Computed values

Crystal	Symmetry	System	Functional	Remark	Result
Pt-Ni-Al compound PtNiAl₃	P3m1	(112̄0) surface, 8.2 Å film	r2SCAN+rVV10	-	N(E) within ~0.2 eV of EF 0.317 states/eV per atom
hafnium zirconium nitride HfZrN₂	P6̄m2	(112̄0) surface, 4.7 Å film	DFT (PBE)	-	N(E) within ~0.2 eV of EF 0.635 states/eV per atom
aluminum antimonide AlSb	I4̄m2	(100) surface, 10.9 Å film	rev-vdW-DF2	-	N(E) within ~0.2 eV of EF 0.469 states/eV per atom
Mn2NiAg	P4/mmm	(110) surface, 4.1 Å film	DFT (PBE)	doubtful	N(E) within ~0.2 eV of EF 0.532 states/eV per atom; spin polarization near the Fermi level -44.34 %
titanium platinum nickel silicide Ti₂PtNiSi₂	P2₁/m	(010) surface, 5.6 Å film	DFT (PBEsol)	-	N(E) within ~0.2 eV of EF 1.011 states/eV per atom
Mo	Im3̄m	(110) surface, 8.9 Å film	PW91	-	N(E) within ~0.2 eV of EF 0.987 states/eV per atom
Nb-W compound NbW	Cmme	(010) surface, 9.1 Å film	DFT (PBEsol)	-	N(E) within ~0.2 eV of EF 0.913 states/eV per atom
Si	-	(001) film, about 10 Å thick, with In for the outermost Si	optB88-vdW	doubtful	N(E) within ~0.2 eV of EF 0.413 states/eV per atom
Cu3Au-type VIr₃	-	(111) surface, 11.0 Å film	DFT (PBE)	-	N(E) within ~0.2 eV of EF 0.830 states/eV per atom
rutile VO₂	-	(001) surface, 5.6 Å film	DFT (PBEsol)	-	N(E) within ~0.2 eV of EF 0.499 states/eV per atom; spin polarization near the Fermi level 93.37 %; highest spin magnetic moment among all atomic sites 1.097 μ_B
fcc ScH₂	-	(110) surface, 6.7 Å film	DFT (PBEsol)	-	N(E) within ~0.2 eV of EF 0.277 states/eV per atom
titanium iridium oxide TiIrO₄	Cmmm	(010) surface, 6.5 Å film	DFT-LDA	-	N(E) within ~0.2 eV of EF 0.643 states/eV per atom
CoNiGeSi	Pmc2₁	(010) surface, 5.9 Å film	DFT (PBEsol)	-	N(E) within ~0.2 eV of EF 0.534 states/eV per atom
Ni-Cu compound NiCu	P6̄m2	(112̄0) surface, 3.7 Å film	DFT (PBE)	-	N(E) within ~0.2 eV of EF 1.631 states/eV per atom
Sn2SiGe3	Imm2	-	DFT (PBEsol)	doubtful	N(E) within ~0.2 eV of EF 0.056 states/eV per atom
tantalum niobium nitride TaNb₃N₄	Imm2	(100) surface, 4.4 Å film	DFT (PBE)	-	N(E) within ~0.2 eV of EF 0.724 states/eV per atom
MgAl2	Cmmm	(010) surface, 6.3 Å film	DFT-LDA	-	N(E) within ~0.2 eV of EF 0.639 states/eV per atom
MnFe2Co	P3m1	(11-20) surface, 6.1 Å film	DFT (PBEsol)	doubtful	N(E) within ~0.2 eV of EF 2.109 states/eV per atom
Fe4Ni3	C2/m	-	DFT (PBE)	-	N(E) within ~0.2 eV of EF 1.016 states/eV per atom; spin polarization near the Fermi level -55.06 %; highest spin magnetic moment among all atomic sites 2.602 μ_B
epsilon-Ti₂N	-	(001) surface, 7.6 Å film	DFT (PBEsol)	-	N(E) within ~0.2 eV of EF 0.961 states/eV per atom
Mg-Cu compound MgCu₃	R3̄m	(112̄0) surface, 6.8 Å film	DFT (PBEsol)	-	N(E) within ~0.2 eV of EF 0.340 states/eV per atom
In-Bi compound InBi	P4/nmm	(100) surface, 7.5 Å film	DFT (PBEsol)	-	N(E) within ~0.2 eV of EF 0.574 states/eV per atom
CoNiSi4	P4/mmm	-	DFT (PBEsol)	-	N(E) within ~0.2 eV of EF 0.185 states/eV per atom
hcp Rh	-	-	revPBE	-	N(E) within ~0.2 eV of EF 1.820 states/eV per atom